DFT results

1. free-standing wurtzite (P6_3mc) ZnO(0001) slab with 7 cation layers, 2×2 cell, with 2 × (OH⁻ added on the positive face and H⁺ added on the negative face), doped with 1 Ga for Zn and 1 N for O per 36 Å² cell, dopants in the middle layers: r2SCAN on r2SCAN+rVV10 geometries (remark: not checked against measurements) solution energy (taking up β-Ga2O3 and NH3 and giving off wurtzite ZnO and H2O) 1.480 eV per Ga